Computed values

Task: estimate the RPBE result for the trigonal CaMg₂Sb₂ (0001) surface (space group P-3m1) (slab thickness = 22.7 Å) (remark: doubtful: it includes the strain energy of another functional's geometry).
Answer: surface formation energy 0.47 J m-2

Q: What does r²SCAN give for the rhombohedral TiNiSi₄ (11-20) surface (space group R-3m) (slab thickness = 9.1 Å)?
A: The surface formation energy is 1.55 J m-2.

Task: estimate the PBEsol result for the trigonal ordered Mg₀.₇₅Hg₀.₂₅S₀.₂₅Te₀.₇₅ (11-20) surface (space group P3m1) (slab thickness = 6.7 Å).
Answer: surface formation energy 0.30 J m-2

Q: What does LDA give for the tetragonal HfW₂CrN₂ (1 1 0) surface (space group P4mm) (slab thickness = 4.3 Å) (remark: doubtful)?
A: The surface formation energy is 2.42 J m-2.

Q: What does PET-OMat-S (machine-learned potential) give for the orthorhombic TiPtSi (0 0 1) surface (space group Pnma) (slab thickness = 11.1 Å)?
A: The surface formation energy is 2.08 J m-2.

Task: estimate the PBEsol result for the hexagonal Co₂AsI (11-20) surface (space group P-6m2) (slab thickness = 7.2 Å).
Answer: surface formation energy 0.59 J m-2

Task: estimate the SevenNet-l3i5 (machine-learned potential) result for the triclinic MgSi (0 1 0) surface (space group P-1) (slab thickness = 17.3 Å).
Answer: surface formation energy 0.46 J m-2

Task: estimate the r²SCAN result for the tetragonal Sr₂CuO₄ (0 0 1) surface (space group I4/mmm) (slab thickness = 18.3 Å).
Answer: surface formation energy 0.63 J m-2

Q: What does non-SCC DFTB (tight binding) give for the α-quartz silica (10-10) surface (space group P3₁21) (slab thickness = 15.9 Å)?
A: The surface formation energy is 1.34 J m-2.
As measured, it has a surface energy of 1.03 J/m² (quartz, single crystal, (10-10) face, fracture surface energy, may include dissipation, double cantilever beam cleavage).

Task: estimate the PBEsol result for the (11-20) surface of In2PSb (space group P3m1) (6.6 Å film).
Answer: surface formation energy 0.45 J m-2

Q: What does PBE give for the orthorhombic Ta₂NbN₃ (0 1 0) surface (space group Ima2) (slab thickness = 13.4 Å) (remark: doubtful: it includes the strain energy of another functional's geometry)?
A: The surface formation energy is 3.19 J m-2.

Q: What does r²SCAN give for the (010) surface of TiW2 (space group Cmmm) (20.2 Å film)?
A: The surface formation energy is 2.86 J m-2.

Task: estimate the r²SCAN result for the wurtzite H₄NF (10-10) surface (slab thickness = 3.8 Å).
Answer: surface formation energy 0.18 J m-2

Task: estimate the LDA result for the monoclinic CoPdSi₂ (0 0 1) surface (space group P2₁) (slab thickness = 13.8 Å) (remark: doubtful: it includes the strain energy of another functional's geometry).
Answer: surface formation energy 1.75 J m-2

Task: estimate the PBE result for the hexagonal BaTaS₃ (10-10) surface (space group P6₃/mmc) (slab thickness = 11.8 Å) (remark: doubtful: it includes the strain energy of another functional's geometry).
Answer: surface formation energy 0.28 J m-2

Q: What does LDA give for the (11-20) surface of TaSi2C3 (space group P3m1) (4.7 Å film) (remark: doubtful: it includes the strain energy of another functional's geometry)?
A: The surface formation energy is 2.64 J m-2.

Task: estimate the r2SCAN+D3(BJ) result for the cotunnite-type calcium hydride (0 1 0) surface (space group Pnma) (slab thickness = 7.1 Å) (remark: doubtful: it includes the strain energy of another functional's geometry).
Answer: surface formation energy 0.88 J m-2

Task: estimate the revPBE+D3(BJ) result for the γ-aluminum hydride (0 1 0) surface (slab thickness = 3.7 Å).
Answer: surface formation energy 0.71 J m-2

Q: What does WC give for the rhombohedral ordered PbS₀.₅Se₀.₅ (11-20) surface (space group R-3m) (slab thickness = 8.5 Å) (remark: doubtful: it includes the strain energy of another functional's geometry)?
A: The surface formation energy is 0.45 J m-2.

Task: estimate the RPBE result for the hexagonal ReRu₃ (0001) surface (space group P6₃/mmc) (slab thickness = 4.3 Å) (remark: doubtful: it includes the strain energy of another functional's geometry).
Answer: surface formation energy 2.54 J m-2

Task: estimate the MACE-MPA-0 (machine-learned potential) result for the tetragonal PtNiSi₂ (1 1 0) surface (space group P4mm) (slab thickness = 6.9 Å).
Answer: surface formation energy 0.90 J m-2

Task: estimate the SCAN result for the (100) surface of HfTiN2 (space group P4/nmm) (6.3 Å film) (remark: doubtful: it includes the strain energy of another functional's geometry).
Answer: surface formation energy 2.89 J m-2

Q: What does PET-OMat-S (machine-learned potential) give for the wurtzite indium nitride (11-20) surface (space group P6₃mc) (slab thickness = 3.5 Å)?
A: The surface formation energy is 1.06 J m-2.

Q: What does PBEsol give for the (11-20) surface of γ-MoC (space group P-6m2) (7.2 Å film)?
A: The surface formation energy is 3.73 J m-2.

Task: estimate the r²SCAN result for the hexagonal ZrWC₂ (11-20) surface (space group P-6m2) (slab thickness = 9.1 Å) (remark: doubtful: it includes the strain energy of another functional's geometry).
Answer: surface formation energy 2.56 J m-2

Task: estimate the PBE result for the rhombohedral ordered CdS₀.₄Se₀.₂Te₀.₄ (11-20) surface (space group R3m) (slab thickness = 8.7 Å) (remark: doubtful: it includes the strain energy of another functional's geometry).
Answer: surface formation energy 0.19 J m-2

Q: What does optB86b-vdW give for the (010) surface of NiSi2P3 (space group Imm2) (11.1 Å film) (remark: doubtful: it includes the strain energy of another functional's geometry)?
A: The surface formation energy is 1.04 J m-2.

Q: What does PBE give for the (11-20) surface of Al5P3N2 (space group R3m) (5.4 Å film)?
A: The surface formation energy is 0.71 J m-2.

Task: estimate the r²SCAN result for the monoclinic ordered Zr₀.₅Hf₀.₅Si (0 1 0) surface (space group P2₁/m) (slab thickness = 3.8 Å) (remark: doubtful: it includes the strain energy of another functional's geometry).
Answer: surface formation energy 1.98 J m-2

Q: What does LDA give for the C49 zirconium disilicide (0 0 1) surface (slab thickness = 3.7 Å) (remark: doubtful: it includes the strain energy of another functional's geometry)?
A: The surface formation energy is 1.84 J m-2.

Task: estimate the PET-OMAD-S (machine-learned potential) result for the (110) surface of WMo6 (space group C2/m) (4.3 Å film).
Answer: surface formation energy 3.13 J m-2

Q: What does PBE give for the (001) surface of NbW2 (space group I4/mmm) (14.5 Å film)?
A: The surface formation energy is 4.30 J m-2.